P2Se5 (space group P21/c, #14), at the r2SCAN+rVV10 geometry by DD-RSH-CAM with spin-orbit coupling => calculated least direct gap 2.29 eV
corundum-type V2O3 (space group R-3c) by optB86b-vdW => bulk modulus 215 GPa; vs lab value: bulk modulus 173.5 GPa
Ba3Ta2Se9 (space group P21/c) by r²SCAN0 => formation energy -1.60 eV/atom
Eu (space group Im-3m, #229) by r²SCAN+D4 => bulk modulus 16 GPa; vs lab value: Eu (bcc, Im-3m): bulk modulus 8.3 GPa (300 K)